DFT results

the first transition state in the aqueous oxidation of the Si-Sb bond of SiH2(OH)-SbH2 (a cluster model of antimony-doped silicon) by H2O2 with F⁻, 3 further explicit waters, etchant at 1 mol/L, its parts already together, multistep oxidation; at this point: Si-O forms and H transfer / ωB97M-V/SMD//B3LYP-D4 / Si(central)–Sb(leaving) Wiberg index 0.95 / intrinsic atomic orbital (IAO) charge on the Si center 0.86 e / IAO charge on the leaving Sb 0.14 e / Wiberg bond index of the forming Si–O bond 0.28